DFT results

Task: estimate the DFT-r2SCAN result for hexagonal K3P (potassium phosphide) [P6_3/mmc].
Answer: formation energy from the elements -0.34 eV/atom